| compound | case | method | remark | C_Q(¹⁷O) [MHz] |
|---|---|---|---|---|
| amorphous InGaZnO4 with a low mass density of 5.24 g cm⁻³ | O atom (bonded to 3 In and 1 Zn; 3.81 Å from the defect) at an O vacancy (charge +2; the missing O was bonded to 1 In, 1 Ga and 1 Zn; nearest metals In at 2.3 Å, Zn at 2.4 Å, Ga at 2.8 Å, In at 3.1 Å and Ga at 3.4 Å) | LAK on r2SCAN geometries | such values missed their lab check; a learned potential made the glass | 3.06 |